Relaxed structures from a DFT study of the reaction In (adatom) + As (top layer) → In (top layer) + As (adatom) (an adatom's exchange into the top layer) on clean Si(001)-2×1, with its top layer of As

They can include metastable forms and reference structures, such as a clean host or a free molecule. Learned potentials proposed many of the starting structures, and made any amorphous part.

A slab (As16H32InSi96, net moment 1 μB), relaxed in r2SCAN+rVV10 with the first 64 atoms held:
145
Lattice="15.3748 0 0 0 15.3748 0 0 0 25" pbc="T T F"
H 1.922 0.789 6
H 5.766 0.789 6
H 9.609 0.789 6
H 13.453 0.789 6
H 1.922 3.055 6
H 5.766 3.055 6
H 9.609 3.055 6
H 13.453 3.055 6
H 1.922 4.633 6
H 5.766 4.633 6
H 9.609 4.633 6
H 13.453 4.633 6
H 1.922 6.899 6
H 5.766 6.899 6
H 9.609 6.899 6
H 13.453 6.899 6
H 1.922 8.476 6
H 5.766 8.476 6
H 9.609 8.476 6
H 13.453 8.476 6
H 1.922 10.742 6
H 5.766 10.742 6
H 9.609 10.742 6
H 13.453 10.742 6
H 1.922 12.32 6
H 5.766 12.32 6
H 9.609 12.32 6
H 13.453 12.32 6
H 1.922 14.586 6
H 5.766 14.586 6
H 9.609 14.586 6
H 13.453 14.586 6
Si 1.922 1.922 6.968
Si 5.766 1.922 6.968
Si 9.609 1.922 6.968
Si 13.453 1.922 6.968
Si 1.922 5.766 6.968
Si 5.766 5.766 6.968
Si 9.609 5.766 6.968
Si 13.453 5.766 6.968
Si 1.922 9.609 6.968
Si 5.766 9.609 6.968
Si 9.609 9.609 6.968
Si 13.453 9.609 6.968
Si 1.922 13.453 6.968
Si 5.766 13.453 6.968
Si 9.609 13.453 6.968
Si 13.453 13.453 6.968
Si 0 1.922 8.327
Si 3.844 1.922 8.327
Si 7.687 1.922 8.327
Si 11.531 1.922 8.327
Si 0 5.766 8.327
Si 3.844 5.766 8.327
Si 7.687 5.766 8.327
Si 11.531 5.766 8.327
Si 0 9.609 8.327
Si 3.844 9.609 8.327
Si 7.687 9.609 8.327
Si 11.531 9.609 8.327
Si 0 13.453 8.327
Si 3.844 13.453 8.327
Si 7.687 13.453 8.327
Si 11.531 13.453 8.327
Si 3.887 0 9.681
Si 7.646 0 9.681
Si 11.583 0 9.677
Si 15.335 0 9.682
Si 3.879 3.838 9.673
Si 7.654 3.847 9.69
Si 11.57 3.846 9.683
Si 15.338 3.839 9.674
Si 3.893 7.687 9.693
Si 7.645 7.687 9.695
Si 11.553 7.687 9.705
Si 15.327 7.687 9.684
Si 3.879 11.537 9.673
Si 7.654 11.528 9.691
Si 11.571 11.529 9.683
Si 15.339 11.536 9.674
Si 1.924 0 10.932
Si 9.62 0 10.918
Si 1.921 3.842 10.93
Si 1.919 7.687 10.931
Si 1.921 11.533 10.93
Si 9.618 3.871 10.958
Si 9.588 7.687 10.988
Si 9.619 11.503 10.959
Si 5.764 0 11.146
Si 13.457 0 11.148
Si 5.751 3.826 11.127
Si 13.463 3.828 11.127
Si 5.751 11.548 11.127
Si 13.464 11.547 11.126
Si 5.775 7.687 11.173
Si 13.448 7.687 11.154
Si 1.925 1.921 12.228
Si 9.623 1.921 12.216
Si 1.912 5.764 12.225
Si 1.912 9.611 12.225
Si 1.926 13.454 12.228
Si 9.623 13.454 12.217
Si 9.581 5.775 12.32
Si 9.582 9.599 12.321
Si 5.741 5.721 12.549
Si 13.463 5.734 12.537
Si 13.464 9.641 12.537
Si 5.741 9.653 12.548
Si 5.767 1.916 12.562
Si 13.461 1.92 12.562
Si 5.767 13.458 12.562
Si 13.461 13.454 12.562
Si 0.174 1.921 13.742
Si 3.675 1.92 13.743
Si 7.871 1.877 13.726
Si 11.369 1.917 13.739
Si 0.162 5.76 13.738
Si 3.661 5.757 13.734
Si 0.162 9.616 13.738
Si 3.662 9.618 13.734
Si 0.175 13.454 13.742
Si 3.676 13.454 13.743
Si 7.871 13.497 13.726
Si 11.37 13.458 13.739
Si 7.766 5.584 13.797
Si 11.413 5.737 13.766
Si 11.415 9.638 13.766
Si 7.767 9.789 13.796
As 0.644 0 15.17
As 3.201 0 15.171
As 8.336 0 15.159
As 10.896 0 15.17
As 8.334 3.718 15.197
As 0.639 3.842 15.169
As 3.195 3.843 15.169
As 10.9 3.817 15.193
As 0.631 7.688 15.162
As 3.199 7.687 15.154
In 8.312 7.686 15.165
As 11.796 7.688 15.183
As 0.639 11.533 15.169
As 3.195 11.532 15.169
As 10.9 11.557 15.193
As 8.335 11.656 15.197
As 10.119 7.706 16.981
